Computed values

Within HSE06@PBE, ordered Na₀.₅Li₀.₅NbO₃ (R3) is found to have a calculated E_g of 5.14 eV.
Within HSE06@PBE, AlBN2 (P-4m2) (-3.6% biaxial strain in the (001) plane) is found to have a calculated E_g of 4.40 eV.
Within PBE, Co3O4 (Fd-3m) (at 1.5 GPa) is found to have a calculated E_g of 0.34 eV.
Hf₃Zn (Pmm2) (on the lattice of Ta3Zn) was studied in PBEsol, where its calculated E_g equals 0.00 eV.
Within PBE, Ba₃Hf₃Al₂C₂ (P4̄m2) is found to have a calculated E_g of 0.00 eV.
ordered Sc₀.₂₅In₀.₂₅Al₀.₅N (Pm) was studied in rev-vdW-DF2, where its calculated E_g equals 2.09 eV.
Within HSE06@PBE, ordered K₀.₈Na₀.₂Cl (C2/m) (-2% biaxial strain in the (001) plane) is found to have a calculated E_g of 6.34 eV.
NiCu2Li (P4/mmm) (on the lattice of NiCu2Zn) was studied in r2SCAN, where its calculated E_g equals 0.00 eV.
ordered NaBr₀.₇₅Cl₀.₂₅ (Pm3̄m) (at 1 GPa) was studied in rev-vdW-DF2, where its calculated E_g equals 4.44 eV.
Within PBE+D3, In₅GaSe₅S (P3m1) (+3% uniaxial strain along [1-100], other dimensions held) (remark: doubtful: the gap is so narrow that the bands may be crossed or inverted) is found to have a calculated E_g of 0.09 eV.
Within rev-vdW-DF2, ordered GeS₀.₅Se₀.₂₅Te₀.₂₅ (Pm) (+1% biaxial strain in the (001) plane) is found to have a calculated E_g of 0.74 eV.
Within HSE06@PBE, Cd₄Zn₂S₃Se₃ (P3m1) (+1.5% biaxial strain in the (0001) plane) is found to have a calculated E_g of 1.45 eV.